DFT results

monoclinic YCuAl$_{11}$ (C2/m, monoclinic); r²SCAN; mean net atomic charge of Y from Bader analysis 1.57 e; mean net atomic charge of Cu from Bader analysis -1.58 e; mean net atomic charge of Al from Bader analysis 0.00 e
orthorhombic CsMoO$_{2}$F$_{3}$ (Imma, orthorhombic); r²SCAN; mean net atomic charge of Cs from Bader analysis 0.95 e; mean net atomic charge of Mo from Bader analysis 2.91 e; mean net atomic charge of O from Bader analysis -0.86 e; mean net atomic charge of F from Bader analysis -0.72 e
trigonal Rb$_{3}$Ag$_{2}$NiBr$_{9}$ (P$\bar{3}$m1, trigonal); r2SCAN+U+rVV10; mean net atomic charge of Rb from Bader analysis 0.87 e; mean net atomic charge of Ag from Bader analysis 0.66 e; mean net atomic charge of Ni from Bader analysis 0.99 e; mean net atomic charge of Br from Bader analysis -0.55 e
Cr3B7O13F (F-43c); r2SCAN+U; mean net atomic charge of Cr from Bader analysis 1.54 e; mean net atomic charge of B from Bader analysis 2.44 e; mean net atomic charge of O from Bader analysis -1.60 e; mean net atomic charge of F from Bader analysis -0.90 e